Simulation summary

GGA-PBEsol run on trigonal Ni₃Pt₂Co (P3m1, No. 156) finished: heat of formation = 0.0 eV per atom
r²SCAN+D3(BJ) run on monoclinic AuPS₂ (Pm, No. 6), freestanding sheet, 1 layer thick finished: heat of formation = -0.1 eV per atom
SevenNet-0 (machine-learned potential) run on LaLu2NbO7 (Cmcm) finished: heat of formation = -3.4 eV per atom
r²SCAN run on cubic ordered Ti₃Te₀.₅Se₀.₅ (Pm3̄, No. 200) finished: heat of formation = -0.4 eV per atom
r²SCAN run on monoclinic PbCGe₂Si₆ (Cm, No. 8) finished: heat of formation = 0.3 eV per atom
HSE run on orthorhombic NiBe₅MgO₈ (Immm, No. 71) finished: heat of formation = -2.0 eV per atom
HSE run on tetragonal Ta₅Ti₂ (I4/mmm, No. 139) (remark: doubtful: it includes the strain energy of another functional's geometry) finished: heat of formation = 0.1 eV per atom
r²SCAN run on monoclinic Rb₂Cs₂TeSSe₄ (Cm, No. 8) finished: heat of formation = -1.0 eV per atom
GGA-PBEsol run on Ba3CaMg (Cmcm) finished: heat of formation = 0.0 eV per atom
GGA-PBEsol run on tetragonal CrMo₄V₄ (I4/mmm, No. 139) finished: heat of formation = -0.1 eV per atom
DFT-LDA run on Ni5Ga4Al (P4/mmm) (remark: doubtful: it includes the strain energy of another functional's geometry) finished: heat of formation = -0.5 eV per atom
LAK run on trigonal Ta₂Sr₅Sb₂O₁₅ (P3m1, No. 156) (remark: doubtful: it includes the strain energy of another functional's geometry) finished: heat of formation = -2.9 eV per atom